Calculated properties

Calculations on the magnesium-silicon pair (Mg$_\text{B}$–Si$_\text{B}$) in BN (boron nitride) (#216) (charge +1, spin 1/2, about Cs symmetry, nucleus: B with 4 N at 1.55 to 1.57 Å, 2.7 Å from the atom with the most spin) with DD-PBE0 on HSE06 geometries yield an isotropic hyperfine parameter a for ¹¹B of -4.26 MHz, a dipolar hyperfine coupling T of ¹¹B (A∥ = a$_{iso}$ + 2T) of 0.66 MHz, a C$_Q$(¹¹B) of -0.21 MHz and a Voronoi spin population of the atom of -0.003 electrons.